Calculated properties

Within HSE06, a P_Mg center in ordered Mg₀.₇₅Cd₀.₂₅Te (space group P4̄3m) (alloy with an ordered atomic arrangement) is found to have a d_min(P–Te), q = -2 of 2.50 angstrom and a P displacement from the ideal lattice site, charge state -2 of 2.32 angstrom.